First-principles data

We ran r2SCAN with spin–orbit coupling on MnWSrP<sub>2</sub> (I-4m2) and found that its Mn orbital moment for magnetization along [110] is 0.041 μB and its P orbital moment for magnetization along [110] is 0.002 μB.